Computed values

[r2SCAN+rVV10] organosilicate glass (SiCOH) with CH2 as a quarter of its bridges (modelled as Si32C16O48H32), one CH4 molecule, at one cell's bottleneck, centred 1.63 Å from the nearest atom of the undisturbed glass, closest contact H to H 1.97 Å, at the transition state (remark: the glass is a bond-switching model; one of the path's saddles is unconfirmed, so the barrier may be too low): highest harmonic vibrational wavenumber of the guest in the rigid glass = 3170 cm⁻¹, rigid-host harmonic frequency ω of guest mode 2 (in descending order of frequency) = 3170 cm⁻¹, 3rd highest harmonic eigenfrequency of the guest with the glass immobilised = 3140 cm⁻¹, 4th highest harmonic vibrational wavenumber of the guest in the rigid glass = 3030 cm⁻¹, 5th highest harmonic vibrational wavenumber of the guest in the rigid glass = 1560 cm⁻¹, 6th highest harmonic vibrational wavenumber of the guest in the rigid glass = 1550 cm⁻¹
[r2SCAN+rVV10] HfSiO4 glass, one Ne atom, at one cell's lowest site, centred 3.07 Å from the nearest atom of the undisturbed glass, closest contact Ne to O 3.09 Å, at rest (remark: a learned potential made the glass): highest harmonic vibrational wavenumber of the guest in the rigid glass = 60 cm⁻¹, rigid-host harmonic frequency ω of guest mode 2 (in descending order of frequency) = 50 cm⁻¹, 3rd highest harmonic eigenfrequency of the guest with the glass immobilised = 30 cm⁻¹
[r2SCAN+rVV10] amorphous BN with sp² bonding, one Cl2 molecule, at one cell's lowest site, centred 3.02 Å from the nearest atom of the undisturbed glass, closest contact Cl to N 2.34 Å, at rest (remark: the glass is a bond-switching model; for the intact gas, which may also react with the glass): highest harmonic vibrational wavenumber of the guest in the rigid glass = 300 cm⁻¹, rigid-host harmonic frequency ω of guest mode 2 (in descending order of frequency) = 200 cm⁻¹, 3rd highest harmonic eigenfrequency of the guest with the glass immobilised = 190 cm⁻¹, 4th highest harmonic vibrational wavenumber of the guest in the rigid glass = 130 cm⁻¹, 5th highest harmonic vibrational wavenumber of the guest in the rigid glass = 110 cm⁻¹, 6th highest harmonic vibrational wavenumber of the guest in the rigid glass = 90 cm⁻¹
[r2SCAN+rVV10] amorphous SiC:H with a hydrogen content of 42 at.% (simulation cell Si40C44H60), one CH4 molecule, at one cell's bottleneck, centred 1.52 Å from the nearest atom of the undisturbed glass, closest contact H to H 1.77 Å, at the transition state (remark: the glass is a bond-switching model; a lower path may be missing): 7th highest harmonic vibrational wavenumber of the guest in the rigid glass = 1350 cm⁻¹, 8th highest harmonic vibrational wavenumber of the guest in the rigid glass = 1330 cm⁻¹, 9th highest harmonic vibrational wavenumber of the guest in the rigid glass = 1320 cm⁻¹, 10th highest harmonic vibrational wavenumber of the guest in the rigid glass = 550 cm⁻¹, 11th highest harmonic vibrational wavenumber of the guest in the rigid glass = 430 cm⁻¹, 12th highest harmonic vibrational wavenumber of the guest in the rigid glass = 330 cm⁻¹
[r2SCAN+rVV10] GeS2 glass, one H2 molecule, at one cell's lowest site, centred 3.26 Å from the nearest atom of the undisturbed glass, closest contact H to S 3.18 Å, at rest (remark: a learned potential made the glass): highest harmonic vibrational wavenumber of the guest in the rigid glass = 4350 cm⁻¹, rigid-host harmonic frequency ω of guest mode 2 (in descending order of frequency) = 230 cm⁻¹, 3rd highest harmonic eigenfrequency of the guest with the glass immobilised = 220 cm⁻¹, 4th highest harmonic vibrational wavenumber of the guest in the rigid glass = 150 cm⁻¹, 5th highest harmonic vibrational wavenumber of the guest in the rigid glass = 130 cm⁻¹
[r2SCAN+rVV10] Si4O5N2 glass, one Xe atom, at one cell's bottleneck, in a ring of 8 Si, 3 N and 5 O atoms, centred 1.74 Å from the nearest atom of the undisturbed glass, closest contact Xe to O 2.68 Å, at the transition state (remark: a learned potential made the glass): highest harmonic vibrational wavenumber of the guest in the rigid glass = 170 cm⁻¹, rigid-host harmonic frequency ω of guest mode 2 (in descending order of frequency) = 80 cm⁻¹
[r2SCAN+rVV10] SiO2 glass, one NO molecule, at one cell's lowest site, centred 2.96 Å from the nearest atom of the undisturbed glass, closest contact N to O 2.77 Å, at rest (remark: a learned potential made the glass; the search can miss sites where the gas takes an electron or reacts): highest harmonic vibrational wavenumber of the guest in the rigid glass = 1990 cm⁻¹, rigid-host harmonic frequency ω of guest mode 2 (in descending order of frequency) = 170 cm⁻¹, 3rd highest harmonic eigenfrequency of the guest with the glass immobilised = 110 cm⁻¹, 4th highest harmonic vibrational wavenumber of the guest in the rigid glass = 110 cm⁻¹, 5th highest harmonic vibrational wavenumber of the guest in the rigid glass = 80 cm⁻¹, 6th highest harmonic vibrational wavenumber of the guest in the rigid glass = 50 cm⁻¹
[r2SCAN+rVV10] Al2O3 glass, one Ar atom, at one cell's bottleneck, in a ring of 5 Al and 5 O atoms, centred 1.87 Å from the nearest atom of the undisturbed glass, closest contact Ar to O 2.41 Å, at the transition state (remark: a learned potential made the glass; bonds of the glass change): highest harmonic vibrational wavenumber of the guest in the rigid glass = 340 cm⁻¹, rigid-host harmonic frequency ω of guest mode 2 (in descending order of frequency) = 280 cm⁻¹
[r2SCAN+rVV10] organosilicate glass (SiCOH) in porous form (methyl:Si = 2:3, cell formula Si27C18O45H54), one CH4 molecule, at one cell's lowest site, centred 2.9 Å from the nearest atom of the undisturbed glass, closest contacts H to H 2.53 Å and H to H 2.56 Å, at rest (remark: the glass is a bond-switching model): highest harmonic vibrational wavenumber of the guest in the rigid glass = 3130 cm⁻¹, rigid-host harmonic frequency ω of guest mode 2 (in descending order of frequency) = 3130 cm⁻¹, 3rd highest harmonic eigenfrequency of the guest with the glass immobilised = 3120 cm⁻¹, 4th highest harmonic vibrational wavenumber of the guest in the rigid glass = 3000 cm⁻¹, 5th highest harmonic vibrational wavenumber of the guest in the rigid glass = 1550 cm⁻¹, 6th highest harmonic vibrational wavenumber of the guest in the rigid glass = 1540 cm⁻¹
[r2SCAN+rVV10] phosphosilicate glass with one P to eight Si (modelled as Si32P4O74), one CH4 molecule, at one cell's lowest site, centred 3.27 Å from the nearest atom of the undisturbed glass, closest contact H to O 2.67 Å, at rest (remark: the glass is a bond-switching model): highest harmonic vibrational wavenumber of the guest in the rigid glass = 3150 cm⁻¹, rigid-host harmonic frequency ω of guest mode 2 (in descending order of frequency) = 3130 cm⁻¹, 3rd highest harmonic eigenfrequency of the guest with the glass immobilised = 3120 cm⁻¹, 4th highest harmonic vibrational wavenumber of the guest in the rigid glass = 3010 cm⁻¹, 5th highest harmonic vibrational wavenumber of the guest in the rigid glass = 1550 cm⁻¹, 6th highest harmonic vibrational wavenumber of the guest in the rigid glass = 1540 cm⁻¹
[r2SCAN+rVV10] ZrO2 glass, one He atom, at one cell's lowest site, centred 2.43 Å from the nearest atom of the undisturbed glass, closest contact He to Zr 2.48 Å, at rest (remark: a learned potential made the glass): highest harmonic vibrational wavenumber of the guest in the rigid glass = 390 cm⁻¹, rigid-host harmonic frequency ω of guest mode 2 (in descending order of frequency) = 290 cm⁻¹, 3rd highest harmonic eigenfrequency of the guest with the glass immobilised = 260 cm⁻¹
[r2SCAN+rVV10] H-free amorphous silicon oxycarbide with 9 at.% C (Si42C10O64 model), one CH4 molecule, at one cell's lowest site, centred 3.34 Å from the nearest atom of the undisturbed glass, closest contact H to O 2.77 Å, at rest (remark: the glass is a bond-switching model): 7th highest harmonic vibrational wavenumber of the guest in the rigid glass = 1320 cm⁻¹, 8th highest harmonic vibrational wavenumber of the guest in the rigid glass = 1310 cm⁻¹, 9th highest harmonic vibrational wavenumber of the guest in the rigid glass = 1310 cm⁻¹, 10th highest harmonic vibrational wavenumber of the guest in the rigid glass = 160 cm⁻¹, 11th highest harmonic vibrational wavenumber of the guest in the rigid glass = 130 cm⁻¹, 12th highest harmonic vibrational wavenumber of the guest in the rigid glass = 80 cm⁻¹